The (100) surface of monoclinic Ca2NiZn [No. 11] (terminated by Zn over Ca) was studied in r2SCAN, where its surface energy σ equals 0.70 J/m2.
Within r2SCAN, the (111) surface of cubic HfRh3 [No. 221] (terminated by HfRh3 over HfRh3) is found to have a surface energy σ of 2.32 J/m2.
Within r2SCAN, the (110) surface of L21-Ni2TiAl (terminated by Ni2TiAl over Ni2TiAl) is found to have a surface energy σ of 1.98 J/m2.
Within r2SCAN+U, the (0001) surface of ilmenite-type CoMnO3 (terminated by Co over 3 O) is found to have a surface energy σ of 0.92 J/m2.
Within r2SCAN, the (001) surface of Sc3Se2S [Immm] (ending in Se over Sc) is found to have a surface energy σ of 0.74 J/m2.
Within r2SCAN, the (1-10) surface of CaSi2B2O8 [P-1] (ending in 2 B over CaO4) is found to have a surface energy σ of 0.66 J/m2.
The (011) surface of orthorhombic ruthenium monosilicide (RuSi) [No. 71] (terminated by Si over Ru) was studied in r2SCAN, where its surface energy σ equals 1.81 J/m2.
The (100) surface of UV3O10 [P-1] (ending in 2 O over O) was studied in r2SCAN+U, where its surface energy σ equals 0.73 J/m2.
The (112) surface of tetragonal ThPt2Ge2 [No. 129] (terminated by PtGe over Th2Pt2Ge2) was studied in r2SCAN, where its surface energy σ equals 1.15 J/m2.
The (112) surface of tetragonal BaMg2F6 [No. 123] (terminated by Mg over 2 F) was studied in r2SCAN, where its surface energy σ equals 0.62 J/m2.
The (10-11) surface of hexagonal Mn3Sn2Ge [No. 191] (terminated by half a layer of Mn over Sn) was studied in r2SCAN, where its surface energy σ equals 1.19 J/m2.
Within r2SCAN+U, the (001) surface of Ba2W3O10 [C2/m] (ending in half a plane of O over WO2) is found to have a surface energy σ of 0.74 J/m2.
Within r2SCAN, the (001) surface of monoclinic La2ScAlS6 [No. 14] (terminated by half a layer of La2S2 over 2 S, ScAl, 2 S and La2S2) is found to have a surface energy σ of 1.00 J/m2.
The (107) surface of tetragonal Ni2Pd5 [No. 139] (terminated by NiPd2 over Pd) was studied in r2SCAN, where its surface energy σ equals 1.63 J/m2.
The (101) surface of tetragonal Zr2Ni2GaBi [No. 122] (terminated by half a layer of Ni over ZrBi, Ni and ZrGa) was studied in r2SCAN, where its surface energy σ equals 1.72 J/m2.
The (100) surface of WMo [Fd-3m] (ending in WMo over WMo) was studied in r2SCAN, where its surface energy σ equals 3.96 J/m2.
The (11-22) surface of SrCoRuO6 [P312] (ending in half a plane of O over O, half a plane of O and SrCoRu) was studied in r2SCAN+U, where its surface energy σ equals 0.69 J/m2.
Within r2SCAN, the (0001) surface of hexagonal CaRh3B2 [No. 191] (terminated by half a layer of CaB2 over 3 Rh) is found to have a surface energy σ of 2.07 J/m2.
The (001) surface of monoclinic HgAs2 [No. 12] (terminated by As over Hg) was studied in r2SCAN+rVV10, where its surface energy σ equals 0.22 J/m2.
Within r2SCAN, the (100) surface of tetragonal Sc2WO6 [No. 136] (terminated by O over 2 O) is found to have a surface energy σ of 1.14 J/m2.
Within r2SCAN, the (001) surface of orthorhombic MgNi2O3(O2) [No. 63] (terminated by O over Ni) is found to have a surface energy σ of 1.01 J/m2.
The (111) surface of Ca2AgSi3 [Fmmm] (ending in AgSi over 2 Ca) was studied in r2SCAN, where its surface energy σ equals 0.92 J/m2.
Within r2SCAN, the (101) surface of YCoGe [Pnma] (ending in YGe over Y) is found to have a surface energy σ of 1.13 J/m2.
Within r2SCAN+rVV10, the (100) surface of monoclinic silicon(IV) selenide (SiSe2) [No. 14] (terminated by 2 Se over Si) is found to have a surface energy σ of 0.14 J/m2.
Within r2SCAN, the (01-12) surface of rhombohedral Fe3Ge2 [No. 166] (terminated by Fe over Ge) is found to have a surface energy σ of 1.45 J/m2.
The (0001) surface of rhombohedral In6IrO12 [No. 148] (terminated by 3 O over 3 O and 3 In) was studied in r2SCAN, where its surface energy σ equals 0.79 J/m2.
The (111) surface of tetragonal KNaMoO2F4 [No. 129] (terminated by O over MoF3) was studied in r2SCAN, where its surface energy σ equals 0.10 J/m2.
The (01-12) surface of rhombohedral MnZr(BO3)2 [No. 148] (terminated by half a layer of O over half a layer of B2O2, half a layer of O and MnZr) was studied in r2SCAN+U, where its surface energy σ equals 0.78 J/m2.
Within r2SCAN, the (101) surface of tetragonal Ho2Au2Sn [No. 136] (terminated by Au over Ho) is found to have a surface energy σ of 1.07 J/m2.
The (001) surface of monoclinic SbAsTe3 [No. 12] (terminated by As over Te) was studied in r2SCAN+rVV10, where its surface energy σ equals 0.27 J/m2.
The (100) surface of PrAsSe [P4/nmm] (ending in PrAsSe over PrAsSe) was studied in r2SCAN, where its surface energy σ equals 0.97 J/m2.
Within r2SCAN+U, the (100) surface of WOF3 [P212121] (ending in F (out of OF) over F, F, W, O (out of OF), OF, W, F, F, F, F, W, OF and OF) is found to have a surface energy σ of 0.34 J/m2.